Simulation summary

When Sc4MgRh3 (P4/mmm) is calculated with r2SCAN, the C11 is 165 GPa, the C12 is 84.9 GPa, the C13 is 98.0 GPa, the C33 is 130 GPa, the C44 is 50.3 GPa and the C66 is 26.6 GPa.
When Hf2Te3 (R-3) is calculated with r²SCAN+rVV10, the C11 is 103 GPa, the C12 is 31.7 GPa, the C13 is 45.9 GPa, the C33 is 107 GPa, the C44 is 56.2 GPa and the C14 is 1.7 GPa.
We ran r²SCAN+rVV10 on C18H22CuN4O8S2 (No. 2) and found that its C24 is 3.6 GPa, its C25 is -1.8 GPa, its C26 is 4.3 GPa, its C34 is -0.1 GPa, its C35 is -6.8 GPa and its C36 is 5.1 GPa.
When the Mg-Pt-Ag compound Mg4Pt3Ag (No. 166) is calculated with r2SCAN, the C11 is 189 GPa, the C12 is 88.9 GPa, the C13 is 64.9 GPa, the C33 is 210 GPa, the C44 is 24.9 GPa and the C14 is -32.9 GPa.
We ran r²SCAN+U on Co2Mn3Ti(PO4)6 (No. 1) and found that its C11 is 231 GPa, its C12 is 106 GPa, its C13 is 97.4 GPa, its C22 is 244 GPa, its C23 is 98.0 GPa and its C33 is 192 GPa.
When the Sc-Hf-Ni compound ScHf3Ni4 (No. 6) is calculated with r2SCAN, the C44 is 63.0 GPa, the C55 is 25.1 GPa, the C66 is 59.9 GPa, the C15 is 2.1 GPa, the C25 is 2.6 GPa and the C35 is 4.5 GPa.
When double perovskite La2MgSnO6 is calculated with r2SCAN, the C46 is 3.0 GPa.
When LaNiRhSi2 (P4/nmm) is calculated with r2SCAN, the C11 is 258 GPa, the C12 is 85.4 GPa, the C13 is 94.2 GPa, the C33 is 194 GPa, the C44 is 99.4 GPa and the C66 is 82.3 GPa.
When the Hf-Co-In compound Hf2Co2In (No. 71) is calculated with r2SCAN, the C44 is 36.0 GPa, the C55 is 66.4 GPa and the C66 is 45.2 GPa.
We ran r2SCAN on Pd5SiBi (P4/mmm) and found that its C11 is 206 GPa, its C12 is 158 GPa, its C13 is 110 GPa, its C33 is 208 GPa, its C44 is 34.3 GPa and its C66 is 81.4 GPa.
We ran r2SCAN on the Ti-Nb-Ir compound Ti2NbIr (No. 40) and found that its C44 is 93.8 GPa, its C55 is 56.7 GPa and its C66 is 57.0 GPa.
We ran r2SCAN on Sr3ZnAl3 (C2/m) and found that its C46 is 4.6 GPa.
We ran r2SCAN on tungsten aluminum silicide (WAlSi) (No. 43) and found that its C11 is 443 GPa, its C12 is 126 GPa, its C13 is 76.0 GPa, its C22 is 471 GPa, its C23 is 94.8 GPa and its C33 is 361 GPa.
When V4WAl (Cmmm) is calculated with r2SCAN, the C44 is 77.6 GPa, the C55 is 57.5 GPa and the C66 is 94.4 GPa.
We ran r2SCAN on calcium magnesium gold phosphide (Ca3Mg2Au2P4) (No. 164) and found that its C11 is 154 GPa, its C12 is 65.5 GPa, its C13 is 30.0 GPa, its C33 is 103 GPa, its C44 is 36.9 GPa and its C14 is 0.3 GPa.
We ran r2SCAN on K2MgCr2O8·2H2O (P-1) and found that its C45 is 1.8 GPa, its C46 is 1.5 GPa and its C56 is 4.6 GPa.
When indium aluminum nitride (InAl2N3) (No. 9) is calculated with r2SCAN, the C46 is -43.0 GPa.
When C11H10Cu2I2N2S (No. 2) is calculated with r²SCAN+rVV10, the C44 is 5.8 GPa, the C55 is 9.3 GPa, the C66 is 6.3 GPa, the C14 is 2.9 GPa, the C15 is 16.9 GPa and the C16 is 4.4 GPa.
When ZnTiSiO5 (Cc) is calculated with r2SCAN, the C44 is 53.2 GPa, the C55 is 69.6 GPa, the C66 is 83.0 GPa, the C15 is 15.7 GPa, the C25 is -8.2 GPa and the C35 is -10.1 GPa.
When titanium telluride (Ti2Te3) (No. 148) is calculated with r²SCAN+rVV10, the C15 is 6.8 GPa.
We ran r2SCAN on the Zr-Ta-Nb compound ZrTaNb4 (No. 12) and found that its C11 is 203 GPa, its C12 is 127 GPa, its C13 is 134 GPa, its C22 is 234 GPa, its C23 is 114 GPa and its C33 is 212 GPa.
We ran r2SCAN on RbSbO2 (No. 15) and found that its C46 is -6.1 GPa.
When Sr4Sb2S (Cmce) is calculated with r²SCAN+rVV10, the C44 is 19.0 GPa, the C55 is 31.5 GPa and the C66 is 14.8 GPa.
When Ba2PdZn4Ga3 (P-4m2) is calculated with r2SCAN, the C11 is 98.4 GPa, the C12 is 24.4 GPa, the C13 is 44.8 GPa, the C33 is 70.4 GPa, the C44 is 30.0 GPa and the C66 is 17.5 GPa.